First-principles data

HfCoSi (space group F-43m) was studied in PBEsol (remark: without LO-TO splitting), where its highest zone-center phonon equals 271 cm-1. Within PBE, V<sub>3</sub>InO<sub>6</sub> (space group R3) (spin-polarized, FM) is found to have a formation energy of -1.89 eV/atom. Within r2SCAN, In<sub>2</sub>Ga<sub>3</sub>AlAs<sub>6</sub> (space group P1) is found to have a longest distance from Ga to its first shell of neighbours of 2.482 Å. Within PBE, LaPtSn (space group P-62m) (remark: doubtful) is found to have a density of states within about 0.2 eV of the Fermi level of 0.316 states/eV per atom. Within GLLB-SC, CdZn2Te3 (space group C2221) is found to have an electron effective mass of 0.09 m_e. Rb<sub>3</sub>LiO<sub>2</sub> (space group Pn-3m) was studied in r2SCAN, where its hole mass (harmonic mean over directions) equals 3.245 m_e. Within r2SCAN, Ta<sub>3</sub>NbS<sub>10</sub> (space group Pmm2) is found to have a density of 5.017 g/cm³, a mean distance to the nearest neighbour of 2.347 Å, a lattice constant a of 4.680 Å, a lattice constant b of 8.937 Å, a lattice constant c of 7.568 Å and a mean distance from the S site to its first shell of neighbours of 2.422 Å. KNaTa<sub>2</sub>S<sub>6</sub> (space group P4/mmm) was studied in PW91 (remark: doubtful), where its density of states within about 0.2 eV of the Fermi level equals 0.297 states/eV per atom. GeSi<sub>3</sub>C<sub>3</sub>Sn (space group P3m1) was studied in GFN1-xTB (tight binding), where its bulk modulus equals 138 GPa. Within PBE+U, CsMnMo<sub>2</sub>O<sub>8</sub> (space group P-1) is found to have a volume of 20.1 Å³/atom. GeCSi<sub>6</sub> (space group Cm) (biaxially strained by -3.6% in the (100) plane) was studied in r2SCAN, where its density of states within about 0.2 eV of the Fermi level equals 0.093 states/eV per atom, its energy relative to the unstrained cell equals 34.82 meV/atom and its mean in-plane stress, positive in tension equals -8.792 GPa. In<sub>2</sub>PAs (space group P-4m2) (biaxially strained by -3% in the (001) plane) was studied in PET-OMAD-S (machine-learned potential), where its lowest optical phonon at the zone centre (negative if imaginary) equals 54.66 cm⁻¹.